r²SCAN+rVV10 run on a free-standing (010) film of 8 cation layers cut from monoclinic (P21/c) ZrO2, bare (remark: not checked against measurements) finished: tensile (+) or compressive (−) surface stress along the cell's 5.13 Å axis = 0.95 N/m, transverse surface stress (90° to the 5.13 Å cell axis, tensile > 0) = 4.47 N/m, shear surface stress abs(f_12) (axis 1 along the 5.13 Å lattice vector) = 0.48 N/m